Simulation summary

Formula, Space group, System, Method, a-axis length [angstrom], b [angstrom], Lattice parameter c [angstrom], Crystal density [g/cm³], Mean nearest-neighbour distance [angstrom], Shortest Zr–X distance (X in the first shell) [angstrom]
orthorhombic ordered Hf0.5Zr0.5O2, No. 59, +1% uniaxial strain along [100], DFT (LDA), 3.580, 3.525, 10.18, 8.628, 2.063, 2.064